DFT results

According to r²SCAN, orthorhombic AgCrTiS4 in I212121 has a largest spin moment on one atom of 2.891 μB.
At the GGA-PBEsol level, cubic Sr2MgSn(110) surface in Fm-3m (d_slab = 17.0 Å) shows a calculated band gap of 0.00 eV.
In the lab, Cu0.6Au0.4 (alloy) shows a mean surface energy of 0.93 J/m² (1123 K). At the EAM (force field) level, the (0001) surface of Au2Cu3 in R-3m (7.1 Å film) shows a surface energy of 1.34 J/m².
According to PBE0, Hf substituting for Lu in Lu2Ti2O7 in C2/m (1 in 6) has a calculated widest gap near the Fermi level of 4.111 eV, a calculated gap between filled and empty levels of 1.637 eV, a net spin moment of the cell of 1 μB and a largest spin moment on one atom of 0.329 μB.
At the HSE level, Pd3Pb2Te2 in Pmmn shows a density of states within about 0.4 eV of the Fermi level of 0.246 states/eV per atom.
At the DD-RSH-CAM level, a Cl dopant on a Se site (site 2 of 2) in orthorhombic Na2PdSe2 in Cmc21 (8.33% Cl substitution) (remark: doubtful: a hybrid seldom loses a moment, so this one has probably kept a false state from its start) shows a calculated widest gap near the Fermi level of 1.405 eV, a calculated gap between filled and empty levels of 0.000 eV, a net spin moment of the cell of 0.000 μB and a largest spin moment on one atom of 0.000 μB.
According to MACE-MPA-0 (machine-learned potential), a P dopant on a Sb site (3-fold site) in monoclinic BaSb3 in C2/m (1 in every 24 substituted) has a substitution energy of 0.26 eV.
At the GGA-PBEsol level, an Ag dopant on an Ir site in tetragonal Ir2ZnAl in P4/mmm (1 in every 16 substituted) shows a density of states within about 0.4 eV of the Fermi level of 0.261 states/eV per atom.
At the mBEEF level, a two-dimensional (2D) nanosheet of monoclinic LiSO3F in C2/m (thickness of 2 layers) shows an electron affinity of 1.80 eV.
According to r²SCAN, an Al dopant on a Sn site in cubic Pd7Sn in Fm-3m (1 in every 4 substituted) has a lattice constant a of 7.886 Å, a mean distance from the doped site to its 12 nearest neighbours of 2.739 Å and a change in volume per atom of -1.253 %.
At the GGA-PBEsol level, a neutral missing B atom in monoclinic SrZnB2O5 in C2 (27-site supercell) shows a net spin moment of the cell of 1 μB and a largest spin moment on one atom of 0.329 μB.
At the r²SCAN level, tetragonal ScZrZn2(110) surface in P4/mmm (d_slab = 11.5 Å) shows a mean distance to the nearest neighbour of 2.816 Å, a distance between the film's outermost nuclei of 9.558 Å and a shortest distance between two atoms of 2.761 Å.
According to HISS, tetragonal Hf5Fe4Cu(110) surface in P4/mmm (d_slab = 8.7 Å) (remark: doubtful) has a work function of 4.32 eV.
At the r²SCAN level, rhombohedral Ir4Co(0001) surface in R-3m (d_slab = 10.8 Å) shows a magnetic moment of 0.41 μB per atom.
At the HSE level, tetragonal ordered YCd0.5Mg0.25Zn0.25AsO in I-42m shows an electron effective mass of 1.15 electron masses.
According to r2SCAN+D3(BJ), a sheet of BiBr3 in P21/c (1 layer) has a cleavage energy of 0.17 J/m².
According to r2SCAN+rVV10, tetragonal BaLaZrTiN5 in I4/mmm has a calculated band gap of 0.00 eV.
At the HISS level, monoclinic Ca3Zn2Ge4(010) surface in C2/m (d_slab = 6.3 Å) (remark: doubtful: it includes the strain energy of another functional's geometry) shows a surface energy of 0.92 J/m².
At the PET-OMAD-S (machine-learned potential) level, a neutral missing Se atom (site 1 of 5) in a sheet of Zr4SnSe10 (supercell size: 30 atoms, reference: pure elements) shows a formation energy of 2.42 eV.
According to LDA, rhombohedral La2Sc in R32 has a density of states within about 0.2 eV of the Fermi level of 1.562 states/eV per atom.
According to rVV10, monoclinic ordered In0.75Ga0.25Te0.5Se0.5 in Pm has a volume of 32.7 Å³ per atom.
According to HISS, monoclinic Mn2GeBr6 in C2/m (remark: doubtful: differences from other cells or methods may come from unequal k-meshes, smearings or other settings) has a hole mass (harmonic mean over directions) of 1.026 m_e.
According to optB88-vdW, MnCo2Al in Fm-3m has a density of states within about 0.4 eV of the Fermi level of 0.684 states/eV per atom, a spin polarisation near the Fermi level of 73.20 % and a largest spin moment on one atom of 2.582 μB.
At the HSE level, tetragonal Co2PtNi2(110) surface in I4/mmm (d_slab = 5.5 Å) (remark: doubtful: the run may have ended in a false, metastable or unconverged electronic or spin state) shows a magnetic moment of 1.26 μB per atom.
At the r²SCAN level, a Pt dopant on a Fe site (site 2 of 4) in tetragonal MnFe4PdNi4 in P4mm (25% Pt substitution) shows a density of states within about 0.4 eV of the Fermi level of 0.791 states/eV per atom, a spin polarisation near the Fermi level of -59.34 % and a largest spin moment on one atom of 3.895 μB.
According to r2SCAN+rVV10, trigonal WMoPtAl9 in P312 has a density of states within about 0.4 eV of the Fermi level of 0.443 states/eV per atom.
According to GFN1-xTB (tight binding), SnPt4Se10 in P-3m1 has a density of states within about 0.4 eV of the Fermi level of 0.454 states/eV per atom.
At the AM05 level, a Si dopant on an Al site (6-fold site) in rhombohedral Ba3Mg2Al7 in R-3m (1 in every 28 substituted) (remark: doubtful: it includes the strain energy of another functional's geometry) shows a substitution energy of -0.13 eV.
According to TM, a two-dimensional (2D) nanosheet of monoclinic Zr3TaSe8 in C2/m (1-layer) has a work function of 5.08 eV.
At the rev-vdW-DF2 level, a two-dimensional (2D) nanosheet of rhombohedral Po2Bi2S in R-3m (thickness of 2 layers) shows an electron effective mass of 0.04 electron masses.
According to v2-sregTM, the (010) surface of La3Al4Ge2 in C2/m (8.6 Å film) has a density of states within about 0.2 eV of the Fermi level of 0.592 states/eV per atom.
According to GGA-PBEsol, orthorhombic NaIO3(100) surface in Pnma (d_slab = 6.4 Å) has an ionization energy of 7.02 eV.